Computed values

Q: What does r2SCAN give for Co₃Al₂Si₂ in No. 65?
A: The E_f is -0.43 eV/atom.

Q: What does r2SCAN give for CsPbSn in No. 82?
A: The E_f is -0.29 eV/atom.